First-principles data

crystal; case; functional; remark; result
bare TiN(100); "reaction C2H5S* + H2 → C2H6S + H* at a full inhibitor layer of diethyl sulfide (bound by Et2S → C2H5S* + C2H5*; 2.2 per nm²), 1.78 nm² cell, gas at 10 Pa"; transition-state theory on rev-vdW-DF2//r²SCAN+rVV10; r2SCAN+rVV10 missed its lab check on layers' densities and losses; "log10 of the net rate per site in s⁻¹, ignoring competing reactions (150 °C) -11.4; log10 of the net rate per site in s⁻¹, ignoring competing reactions (250 °C) -7.9; log10 of the net rate per site in s⁻¹, ignoring competing reactions (350 °C) -5.5; log10 of the net rate per site in s⁻¹, ignoring competing reactions (450 °C) -3.8"
aminated (001) facet of monoclinic HfO₂ with bridge sites occupied by NH₂ at 3.8 groups/nm² and OH at 3.8 groups/nm²; reaction N-H* + Hf(NMe2)4 → N-Hf(NMe2)3* + HNMe2 (Hf(NMe2)4 = tetrakis(dimethylamido)hafnium), 1.06 nm² cell; r²SCAN+rVV10; the slab has a lower form; "Bader charge of the reacting H atom at the transition state 0.47 e; Bader charge of the reacting Hf atom at the transition state 2.50 e"
clean Ru(0001); "reaction Ru(tmm)(CO)3 → C7H5O3Ru* + H* (by C-H scission; Ru(tmm)(CO)3 = tricarbonyl(trimethylenemethane)ruthenium) at a full inhibitor layer of dichlorodimethylsilane (bound by SiMe2Cl2 → SiC2H5Cl2* + ½ H2; 2.5 per nm²), 1.57 nm² cell, gas at 10 Pa"; transition-state theory on rev-vdW-DF2//r²SCAN+rVV10; "not checked against measurements; a higher saddle may lie on the way; an unconfirmed saddle; may include the layer's own decomposition; other bonds change too; the true top may be higher; with estimated vibrations"; "log10 of the net rate per site in s⁻¹, ignoring competing reactions (150 °C) 4.2; log10 of the net rate per site in s⁻¹, ignoring competing reactions (250 °C) 4.2; log10 of the net rate per site in s⁻¹, ignoring competing reactions (350 °C) 4.1"
clean W(110); "reaction [C6H12BO2]* + MoCl5 → Cl* + [C6H12BO2]MoCl4* at a full inhibitor layer of pinacolborane (bound by HBpin → BC6H12O2* + ½ H2; 2.7 per nm²), 1.48 nm² cell"; r²SCAN+rVV10; "not checked against measurements; other bonds change too"; reaction energy (from the separated reactants to the adsorbed products) -4.78 eV
amorphous SiO2 with 4.1 OH per nm²; "MoCl5 adsorbed on a full inhibitor layer of octylphosphonic acid (bound by OctPO3H2 + OH* → PC8H18O3* + H2O; 4.1 per nm²), less one molecule per cell,, 1.45 nm² cell"; r²SCAN+rVV10; "one patch of a glass that a learned potential made; the reference layer relaxed to a lower form; the slab has a lower form"; "shortest distance from the molecule's Cl to an inhibitor's H 2.70 Å; height of the precursor's Mo above the undisturbed layer's top heavy atom -0.7 Å; net Bader charge of the adsorbed molecule -0.01 e"
bare Cu(111); "reaction RuO4 → RuO4* (between the inhibitors) at a full inhibitor layer of butyltrihydroxysilane (bound by Si(nBu)(OH)3 → SiC4H11O3* + ½ H2; 5.4 per nm²), less one molecule per cell,, 1.48 nm² cell"; rev-vdW-DF2//r²SCAN+rVV10; "not checked against measurements; the inhibitors move aside, over an unknown barrier; the reference layer relaxed to a lower form; the top may be a constrained point on the way into the layer"; "transition-state energy (relative to the separated reactants) 0.10 eV; activation barrier (from the adsorbed state) 0.79 eV"